Formula & Symmetry & Method & Remark & Calculated band gap by G0W0, before the exciton [eV] \\
\hline
chalcopyrite MgSiAs$_2$ & I$\bar{4}$2d, no. 122 & G0W0 from r²SCAN, before the exciton & - & 2.12 \\
delafossite AgAlO2 & R-3m & G0W0 from r²SCAN, before the exciton & - & 2.95 \\
orthorhombic MgZn$_2$S$_3$ & Cmc2$_1$, no. 36 & G0W0 from r²SCAN, before the exciton & - & 4.33 \\
ilmenite-type TlSbO$_3$ & - & G0W0 from r²SCAN, before the exciton & - & 4.23 \\
monoclinic PtSnO$_4$ & P2/m, no. 10 & G0W0 from r²SCAN, before the exciton & - & 1.19 \\
orthorhombic Rb$_2$PdO$_2$ & Immm, no. 71 & G0W0 from r²SCAN, before the exciton & - & 3.32 \\
monoclinic Ag$_2$TiO$_3$ & C2/c, no. 15 & G0W0 from r²SCAN, before the exciton & - & 2.64 \\
scheelite HfGeO$_4$ & - & G0W0 from r²SCAN, before the exciton & - & 6.91 \\
ilmenite-type ZnTiO3 & R-3 & G0W0 from r²SCAN, before the exciton & - & 5.12 \\
tetragonal LuPaO$_4$ & P4/mmm, no. 123 & G0W0 from r²SCAN, before the exciton & - & 4.99 \\
tetragonal BeAl$_2$SiN$_4$ & I$\bar{4}$2m, no. 121 & G0W0 from r²SCAN, before the exciton & - & 5.51 \\
NaNbN2 & R-3m & G0W0 from r²SCAN, before the exciton & - & 1.81 \\
BaSnS2 & P21/c & G0W0 from r²SCAN, before the exciton & - & 2.80 \\
rhombohedral LiYS$_2$ & R$\bar{3}$m, no. 166 & G0W0 from r²SCAN, before the exciton & - & 3.58 \\
hexagonal ScGaO$_3$ & P6$_3$cm, no. 185 & G0W0 from r²SCAN, before the exciton & - & 5.52 \\
monoclinic Mg$_2$AuTaO$_6$ & P2$_1$/m, no. 11 & G0W0 from r²SCAN, before the exciton & - & 2.82 \\
monoclinic K$_2$TeO$_4$ & P2$_1$/c, no. 14 & G0W0 from r²SCAN, before the exciton & - & 5.22 \\
monoclinic KTaOBr$_4$ & C2, no. 5 & G0W0 from r²SCAN, before the exciton & - & 4.36 \\
B1 NaCl & - & G0W0 from r²SCAN, before the exciton & - & 8.53 \\
tetragonal In$_2$GeSe & I$\bar{4}$2d, no. 122 & G0W0 from r²SCAN, before the exciton & - & 0.31 \\
LiNbO3-type ZnSnO$_3$ & R3c, no. 161 & G0W0 from r²SCAN, before the exciton & - & 3.57 \\
tetragonal BaNdGaO$_4$ & I4mm, no. 107 & G0W0 from r²SCAN, before the exciton & 4f levels left out & 5.16 \\
tetragonal Ag$_2$HgGeTe$_4$ & I$\bar{4}$, no. 82 & G0W0 from r²SCAN, before the exciton & - & 0.41 \\
triclinic Sn(PO$_4$)(OH) & P$\bar{1}$, no. 2 & G0W0 from r²SCAN, before the exciton & - & 6.80 \\
hexagonal SrIn$_{12}$O$_{19}$ & P6$_3$/mmc, no. 194 & G0W0 from r²SCAN, before the exciton & - & 2.16 \\
rhombohedral MgHfO$_3$ & R3c, no. 161 & G0W0 from r²SCAN, before the exciton & - & 7.66 \\
Al4C2SeS & P3m1 & G0W0 from r²SCAN, before the exciton & - & 3.82 \\
SrMg2As2 & P-3m1 & G0W0 from r²SCAN, before the exciton & - & 2.43 \\
NaGaO2 & Pna21 & G0W0 from r²SCAN, before the exciton & - & 5.79 \\
tetragonal Sc$_2$MoO$_6$ & P4$_2$/mnm, no. 136 & G0W0 from r²SCAN, before the exciton & - & 3.22 \\
orthorhombic Mg$_2$ZnS$_3$ & Cmc2$_1$, no. 36 & G0W0 from r²SCAN, before the exciton & - & 4.93 \\
KScW2O8 & P-3m1 & G0W0 from r²SCAN, before the exciton & - & 7.01 \\